Calculated properties

GGA-PBEsol predicts that Ba$_{3}$Sr in P6$_{3}$/mmc, no. 194 has an Allen–Dynes logarithmic average frequency of 5.2 meV and a λ⟨ω²⟩ of 17 meV².

HSE06 hybrid DFT predicts that KO$_{3}$SbSr in R3m, no. 160 has a computed bandgap of 4.60 eV.

r2SCAN meta-GGA gives CuO$_{2}$Rh in P6$_{3}$/mmc, no. 194 a mass density of 7.04 g/cm³, an energy relative to competing phases of -36 meV per atom and an E$_{coh}$ of 4.56 eV/atom.

r2SCAN+rVV10 predicts that AlLiSb in P-3m1, no. 164 has a volume per atom of 24.1 Å3/atom.

a learned potential, quasi-harmonic to first order, on a structure that the potential relaxed and DFT didn't predicts that B$_{4}$Co$_{2}$Fe$_{3}$ in Immm, no. 71 has an orientationally averaged coefficient of linear thermal expansion α at 300 K from a machine-learned interatomic potential of 7.7 ppm/K, a mean linear thermal expansion coefficient from 300 to 1000 K predicted by a machine-learning potential of 9.3 ppm/K, an average Grüneisen parameter at 300 K from a machine-learning potential of 1.32, a MLIP-predicted isochoric thermal pressure coefficient at 300 K of 4.72 MPa/K, an α$_{a}$(300 K) from a machine-learned interatomic potential of 1.3 ppm/K and a linear thermal expansivity parallel to b at T = 300 K (machine-learned force field) of 7.7 ppm/K.

a calculation of effective masses (r2SCAN on HSE06's structure, without spin-orbit coupling) predicts that Li$_{2}$Mg$_{4}$O$_{5}$ in P-3m1, no. 164 has an average hole effective mass of 3.01 m_0, an electron effective mass for density of states calculations of 0.42 m_0, an effective electron mass m$_{n}$* in the direction of lowest mass of 0.42 m_0, an electron effective mass in the heaviest direction of 0.45 m_0, an energy of the next band above the CBM at the same k-point, relative to the CBM of 1.60 eV and a hole density-of-states effective mass of 5.26 m_0.

r2SCAN meta-GGA gives BiPbRh$_{4}$Y$_{2}$ in R-3m, no. 166 a heat of formation of -0.57 eV/atom.

PBEsol, from the optical spectrum gives BaBi$_{2}$Pt$_{2}$ in I4/mmm, no. 139 (wavelength: 633, thickness: 10) a plasma frequency of the conduction electrons of 4.15 eV.

r2SCAN meta-GGA gives Na6SnSb in P3m1 a volume per atom of 30.1 Å3/atom.

r2SCAN meta-GGA predicts that RbInH4 in F-43m has a heat of formation of -0.09 eV/atom.

r2SCAN+rVV10 gives CrFe$_{3}$H$_{4}$O$_{8}$ in R3m, no. 160 a heat of formation of -1.55 eV/atom.

evGW0 from r2SCAN gives HgKLiS$_{2}$ in P3m1, no. 156 a minimum vertical QP gap in eigenvalue-only self-consistent GW with fixed W (evGW0) of 2.23 eV.

r2SCAN+rVV10 gives MoNNa$_{3}$O$_{3}$ in Cm, no. 8 a heat of formation of -1.71 eV/atom.

PBE0 gives ilmenite-type LiTaO3 in R-3 a heat of formation of -2.77 eV/atom. Experimentally, LiTaO3 (hexagonal, R3c) has a formation enthalpy of -1419.2 kJ/mol (298 K).

HSE06 hybrid DFT predicts that GeH$_{2}$·NH$_{3}$·H$_{2}$O in P2$_{1}$/c, no. 14 has a computed smallest direct band-gap energy E$_{g}$,dir of 3.80 eV.

r2SCAN+rVV10 gives L11 CuPt a solar absorptance of a flat surface of 28 %.